When the (112) surface of TbAgGa2 (Cmcm) is calculated with DFT (r2SCAN), the γ_surf is 1.13 J m⁻².
When the (211) surface of half-Heusler LiMgSb (F-43m) is calculated with DFT (r2SCAN), the γ_surf is 0.71 J m⁻².
We ran hybrid DFT (HSE06) on stannite CdCu2SiTe4 (I-42m, tetragonal) and found that its net spin moment is 0.00 μ_B/atom.
We ran r2SCAN+rVV10 on silicon oxide phosphate (R-3, rhombohedral) and found that its density ρ is 2.82 g/cm³, its energy relative to competing phases is -4 meV per atom and its cohesive energy per atom is 5.88 eV atom⁻¹.
When CoGaZr (P-62m, hexagonal) is calculated with DFT (r2SCAN) (remark: not an altermagnet), the spin polarisation of the current along its most favourable direction is 0.00 %, the maximum altermagnetic splitting ΔE_max is 0.00 eV and the average altermagnetic spin splitting is 0.000 eV.
When the (211) surface of CaIn (Pm-3m) is calculated with DFT (r2SCAN), the E_vac − EF is 3.29 eV.
When the (100) surface of AsCoHf2 (P21/m, monoclinic) is calculated with DFT (r2SCAN), the E_vac − EF is 4.22 eV.
When rutile WO2 (P42/mnm) is calculated with DFT (r2SCAN), the rigidity modulus is 162 GPa and the Young's modulus is 416 GPa.